PBE0-D3(BJ)/SMD//B3LYP-D4 run on aqueous cleavage of the B-N bond of B(OH)2-NHB(NH2)2 (a cluster model of boron nitride) by HF2⁻, associative pathway, 3 additional explicit waters, etchant concentration 1 mol/L (remark: this method missed its lab check) finished: relative Gibbs energy of the post-reaction complex (25 °C, separated reactants as zero) = -9.9 kJ mol⁻¹
ωB97M-V/SMD//B3LYP-D4 run on the aqueous cleavage of the Si-Si bond of SiH(SiH3)2-SiH3 (a cluster model of silicon) by F⁻ with NH4⁺, 3 further explicit waters, etchant at 1 mol/L, its parts already together, associative path (remark: this method missed its lab check) finished: relative Gibbs energy of the post-reaction complex (25 °C, separated reactants as zero) = -18.6 kJ mol⁻¹